band alignment in G0W0 (on r2SCAN's bands) predicts that a (101)-oriented surface of lithium aluminum telluride [I-42d, no. 122] (remark: from the mean of two faces 0.9 eV apart; about 0.3 eV more on a face of like energy) has an E_vac − E_VBM at the G0W0 level of 6.61 eV and an EA (G0W0, most stable surface) of 2.87 eV.
band alignment in G0W0 (on r2SCAN's bands) gives a (010)-oriented surface of MgZn2Te3 [Cc, no. 9] an E_vac − E_VBM at the G0W0 level of 6.53 eV, a depth of the G0W0 quasiparticle conduction band edge below the vacuum level of 3.53 eV, a CBM energy above the H⁺/H₂ redox level at pH 7 (G₀W₀) of 0.49 eV, an OER overpotential χ(O₂) supplied by the G₀W₀ valence band edge at pH 7 of 1.28 eV and a limiting driving force for water splitting at pH 7 on the most stable surface (G0W0) of 0.49 eV.
band alignment in G0W0 (on r2SCAN's bands) predicts that a (011)-oriented surface of MgTeO4 [P21/c, no. 14] has an E_vac − E_VBM at the G0W0 level of 9.75 eV and a depth of the G0W0 quasiparticle conduction band edge below the vacuum level of 5.56 eV.
band alignment in G0W0 (on r2SCAN's bands) predicts that a (110)-oriented surface of HgBeTe2 [I-42d, no. 122] has an E_vac − E_VBM at the G0W0 level of 5.99 eV and a depth of the G0W0 quasiparticle conduction band edge below the vacuum level of 3.90 eV.